First-principles data

[rev-vdW-DF2] CrMoS₂Se₂ (P3m1, trigonal), phosphorus substituting for sulfur (next to 3 Mo), 25% P doping (remark: doubtful): net spin magnetization integrated over the cell = 0.308 Bohr magnetons, largest local spin magnetic moment μ_spin = 0.125 Bohr magnetons
[PBE+D3(BJ)] SSeSnZn (P3m1, trigonal): cell volume per atom = 26.9 Å^3/atom
[DFT (r2SCAN)] AlC₄Nb₆Si (P-6m2, hexagonal), neutral niobium-site vacancy (site 1 of 3), relative to the pure elements, supercell of 48 atoms: ΔEf = 3.70 eV
[DFT (PBEsol)] C₃Ge₄Sn (P3m1, trigonal), neutral tin-site vacancy, relative to the pure elements, supercell of 32 atoms (remark: doubtful: it includes the strain energy of another functional's geometry): ΔEf = 3.57 eV
[SevenNet-l3i5+D3(BJ) (machine-learned potential)] BaCa₃O₁₂Zr₄ (P-42m, tetragonal): highest Γ-point phonon frequency of the simulation cell = 811.0 cm^-1
[PET-MAD-S 1.6+D3(BJ) (machine-learned potential)] Pt₂S₂Se₄Sn (C2, monoclinic): ΔEf = -0.48 eV/atom
[DFT (PBE)] H₄HfV₂ (I4₁/a, tetragonal): ΔEf = -0.31 eV/atom
[DFT (PBEsol)] Co₂NiRuSi₈ (P4/mmm, tetragonal), aluminum substituting for cobalt, substituted fraction x = 1/4: cell length a = 5.484 Å, unit-cell parameter c = 5.467 Å, average bond length at the dopant site (8 nearest neighbors) = 2.551 Å, ΔV/V (per-atom volumes) = 3.976 %
[DFT (PBE)] MoN₂Ta (P-3m1, trigonal): bulk modulus B0 = 336 GPa
[RPBE] Ti3IrSi4 (Pm): density of states within about 0.4 eV of the Fermi energy = 0.538 states/eV per atom
[DFT (PBEsol)] ordered Hf₀.₅Zr₀.₅Se₂(010) (P2₁/m, monoclinic), film thickness 7.9 Å: theoretical smallest direct gap = 0.842 eV
[DFT (r2SCAN)] K3Ta2NbO9 (P4/mmm), neutral O vacancy (site 2 of 4), 30-atom cell (remark: doubtful: the moment doesn't fit the electron count, so bands are partly filled on this k-mesh): theoretical widest gap in the density of states around EF = 2.227 eV, theoretical HOMO-LUMO energy gap ΔEHL = 0.000 eV
[DFT (PBEsol)] CaLiP(10-10) (P-62m, hexagonal), film thickness 12.0 Å: IP = 2.90 eV
[PBE+D3(BJ)] InGa3Se3S (P3m1), neutral Se-on-In antisite, 32-atom cell: net spin magnetization integrated over the cell = 0.995 Bohr magnetons, largest local spin magnetic moment μ_spin = 0.282 Bohr magnetons
[DFT (PBEsol)] Al2O3 (R3m), (11-20) surface, 4.5 Å film: IP = 6.44 eV
[DFT (PBE)] CuZn, (110) film, about 8 Å thick, with Ag for the outermost Cu: density of states within about 0.2 eV of the Fermi energy = 0.374 states/eV per atom
[DFT (PBEsol)] GeN₄Si₂ (P2₁/m, monoclinic): cell length a = 7.766 Å, cell length b = 2.976 Å, unit-cell parameter c = 7.805 Å, interaxial angle β in the conventional cell = 119.6 °
[MACE-MPA-0 (machine-learned potential)] ordered Zr₀.₅Ti₀.₅O₂ (I-4m2, tetragonal): formation energy referenced to the I41/amd phases of TiO₂ and ZrO₂ = 32.92 meV per atom
[DFT (LDA)] rock salt NZr(001) (Fm-3m, cubic), film thickness 13.7 Å: work function Φ = 2.65 eV; vs observed: NZr (Fm-3m): work function 3.9 eV
[DFT (PBEsol)] C₃Hf₂Mo (P6₃mc, hexagonal): cell length a = 3.562 Å, unit-cell parameter c = 15.61 Å
[DFT (PBE)] zinc blende Sn₀.₅Ge₀.₅(110), 4.4 Å thick hydrogen-passivated film: film thickness t between the outermost non-hydrogen atom centers = 2.132 Å, closest contact distance among atoms other than hydrogen = 2.642 Å
[PBE+U] MgO₃Ti(100) (C2/m, monoclinic), film thickness 6.3 Å: theoretical energy band gap = 4.12 eV; vs observed: bulk MgO3Ti (R-3): band gap 3.7 eV (298 K)
[DFT (PBE)] PbSn3O8 (Cmmm), (010) surface, 6.9 Å film: IP = 7.60 eV
[DFT (PBEsol)] CaN₂ (I4/mmm, tetragonal), boron substituting for nitrogen, substituted fraction x = 1/16: substitutional energy = 0.29 eV